Compound	Space group	System	Theory	Remark	Result
LaAlO<sub>3</sub> (amorphous)	-	one Ne atom, at one cell's bottleneck, in a ring of 2 Al, 2 La and 4 O atoms, centred 1.35 Å from the nearest atom of the undisturbed glass, closest contact Ne to O 2.32 Å, at the transition state	r2SCAN+rVV10	a learned potential made the glass; bonds of the glass change; the top is approximate, as no saddle converged	highest harmonic frequency of the guest (host atoms fixed) 380 cm^-1; ω<sub>harm</sub> of the guest (2nd highest mode, fixed host) 240 cm^-1
SiO<sub>2</sub>/relaxed Si<sub>0.25</sub>Ge<sub>0.75</sub>(001)	-	Ge atom (bonded to 1 F at 1.76 Å, 2 Si at 2.37 to 2.44 Å and 1 Ge at 2.47 Å; bonded to the added F; 1.5 Å into the Si0.25Ge0.75 from the interface) at a Ge dangling bond (backed by two Si and one Ge) with added F (charge 0; 0.6 Å into the Si0.25Ge0.75 from the interface) in a stack	PBEsol ΔSCF on HSE06 geometries	atoms' shifts narrowly missed their lab check; one small model of the interface; the alloy is an ordered stand-in	Ge 2p BE shift vs. the same atom without the defect 0.55 eV; initial-state part of the defect-induced Ge 2p BE shift (same atom, with vs. without the defect) 0.35 eV; screening part of the defect-induced Ge 2p core-level shift (same atom, with vs. without the defect) 0.20 eV
interstitial Co in amorphous Si<sub>4</sub>O<sub>5</sub>N<sub>2</sub>	-	mean over cells' lowest sites	PBEsol on r2SCAN geometries	not checked against measurements; a learned potential made the glass; charge or spin leaves the guest in some cells; an electronic state is unsure; inside a band	charge-state transition level (3+/2+) referenced to the VBM -1.12 eV
non-crystalline In–Ga–Zn oxide with [In]:[Ga]:[Zn] = 3:1:2	-	hydroxyl's O at interstitial H (charge +1)	HSE06 on r2SCAN geometries	such values missed their lab check; a learned potential made the glass; some sites aren't minima in HSE06; some sites include a lasting rearrangement of the glass	mean abs(C_Q) of ¹⁷O over 6 sites coordinated by 3 In 5.34 MHz
an O vacancy with added F near the interface of amorphous Al2O3 on monolayer MoS2	-	1.5 Å into the amorphous Al2O3 from interface 1	HISS	one site in one model; includes a wider rearrangement of the stack; a lower structure may be missing; not checked against measurements	passivation reaction energy (negative if exothermic) exchanging atoms with F<sub>2</sub> molecules at a Fermi level at mid-gap of monolayer MoS<sub>2</sub> -4.29 eV; passivation reaction energy (negative if exothermic) from HF, releasing 1/2 H2 (Fermi level at mid-gap of monolayer MoS2) -1.25 eV
zinc-blende ZnSe	F-43m	Au on Zn's site, in its lowest form at each charge	DD-r2SCAN	not checked against measurements	relaxation volume in charge state -1 with the Fermi level at the valence band maximum 5.5 Å^3; ΔV<sub>rel</sub> (q = -1, E<sub>F</sub> = E<sub>C</sub>) -5.7 Å^3; dE_f/dε_∥ ((001) biaxial strain, tension positive, charge state -1, E<sub>F</sub> = E<sub>VBM</sub>) -19 meV/%; strain derivative of the defect formation energy under uniaxial tension along [110], charge state -1, Fermi level at the VBM -10 meV/%
SnF<sub>4</sub> surface with (001) orientation	-	reaction SnH2* + 2 F* → Sn vacancy + SnH2F2(g) at a top Sn atom (originally bonded to 6 F), 1.65 nm² cell	RPBE//r2SCAN+rVV10	not checked against measurements; a state may be metastable	etch product desorption energy 1.66 eV
polar orthorhombic (Pca21) ZrO2 with Zn on 3.12% of the cation sites and compensating vacancies on 1.56% of the O sites	-	(001) film at 0% biaxial strain, one quasi-random Zr31ZnO63 cell, uniform polarization reversal with the polar and spacer layers swapping roles	r2SCAN+rVV10	not checked against measurements	ferroelectric switching barrier 39.2 meV per formula unit; ΔE between final and initial polarization states, E<sub>final</sub> − E<sub>initial</sub>, with dopants kept on their original sites 18.3 meV per formula unit; c-axis spontaneous polarization, half the polarization change on switching 49.9 μC cm⁻²
cubic GaAs	-	oxygen-for-arsenic substitution complexed with a selenium-for-arsenic substitution, charge +1, spin 1/2, about Cs symmetry, nucleus: As with 4 Ga at 2.45 to 2.46 Å, 6.22 Å from the atom with the most spin, mean of 2 alike	HSE06	this charge is never the stable one	integrated spin magnetization in the atom's Voronoi volume 0.018 electrons; spin-up minus spin-down s occupation in the atom's PAW sphere 0.002 electrons; p-orbital spin population in the atom's PAW sphere 0.009 electrons
an As vacancy near the interface of Al2O3 on In0.5Ga0.5As(110)	-	9.1 Å into the In0.5Ga0.5As from interface 2, the lower (110) face of In0.5Ga0.5As against Al2O3, at a site bonded to 2 Ga + 2 In	HSE06	one site in one model; a metastable level; this method missed its lab check	0/-1 trap level above the valence band edge of amorphous Al<sub>2</sub>O<sub>3</sub> 3.87 eV; (0/-1) charge transition level below the CBM of amorphous Al<sub>2</sub>O<sub>3</sub> 1.57 eV
[Cu(C<sub>5</sub>H<sub>10</sub>NO<sub>2</sub>S)(H<sub>2</sub>O)<sub>2</sub>] in aqueous solution	-	distorted tetrahedral, singlet, ligand bound by 1 amine N and 1 thioether S; ligand, in any protonation state: L-methioninate	B3LYP-D4/C-PCM with no outer waters	-	highest harmonic frequency 3836 cm^-1
amorphous oxide of Ga and Zn in the atomic ratio 2:1	-	O atom (bonded to 2 Ga and 1 Zn; 3.20 Å from the defect) at interstitial H (charge +1; as a hydroxyl; nearest metals Zn at 2.4 Å, Ga at 2.5 Å, Ga at 2.8 Å, Ga at 2.8 Å and Ga at 2.9 Å)	HSE06 on r2SCAN geometries	such values missed their lab check; a learned potential made the glass; includes a lasting rearrangement of the glass	¹⁷O quadrupolar coupling constant C_Q 5.70 MHz
clean Pt(111)	-	ordered monolayer of the phosphonic acid C4H11O3P (R-PO(OH)2 → RPO3H* + ½ H2, R = butyl), 3.75 molecules per nm², 1 per cell	optB88-vdW on rev-vdW-DF2 geometries	this kind of calculation missed its lab check; such changes were mostly too negative; noisy by about 0.05 eV	Φ<sub>coated</sub> − Φ<sub>uncoated</sub> -1.76 eV
the reaction Ni(CH2CHCH2)2* → Ni(CH2CHCH2)(CH2CHCH)* + H* on Ni/Si-terminated NiSi(010) (axes b < a < c)	-	-	harmonic transition-state theory on optB88-vdW//rev-vdW-DF2	the same calculation in rev-vdW-DF2 missed its lab check on barriers	200 °C forward rate constant, log10(k/s⁻¹) 3.7; 300 °C forward rate constant, log10(k/s⁻¹) 5.4; 400 °C forward rate constant, log10(k/s⁻¹) 6.7; log10 of the reverse rate constant in s⁻¹ at 300 °C, per site at unit coverages 3.1; log10 of the reactive sticking coefficient at 300 °C 0.0
clean Mo(110)	-	band of the umbrella of CH3 bonded to Si (one mode per cell) at the reacting site before the step Cl* + SiMe3* → SiMe3Cl (earlier: SiMe3Cl dissociates at its bond to Cl), 1.1 nm² cell	PBEsol	such values missed their lab check in r2SCAN+rVV10	harmonic frequency ω 1179 cm^-1
CoSn	P6/mmm, #191	CoSn-type structure, in shear on (0001) along [-12-10], other stresses relaxed	r2SCAN	-	G (small strain) 80 GPa